Q: What does r²SCAN+U give for Cr1 O4 Pt1 (space group I4_1md)?
A: The largest atomic moment is 2.08 μB, the magnetisation is 0.38 T, the size of the spin polarisation at Fermi level is 100 % and the lead of parallel spins over the best other order is 58 meV per magnetic atom.